{"compound": "a free-standing (100) film of 6 cation layers cut from rutile (P42/mnm) SnO2", "system": "at +2% biaxial strain, bare", "method": "r²SCAN+rVV10", "remark": "not checked against measurements", "in-plane stress along the cell's 3.27 Å edge (of the equally strained bulk crystal, positive if tensile) [GPa]": 7.42, "in-plane stress perpendicular to the cell's 3.27 Å edge (of the equally strained bulk crystal, positive if tensile) [GPa]": 3.62, "in-plane shear stress magnitude along the cell's 3.27 Å edge (of the equally strained bulk crystal) [GPa]": 0.01, "surface stress along the cell's 3.27 Å edge (positive if tensile) [N/m]": 4.70, "surface stress perpendicular to the cell's 3.27 Å edge (positive if tensile) [N/m]": -1.02, "magnitude of the shear surface stress along the cell's 3.27 Å edge [N/m]": 0.00}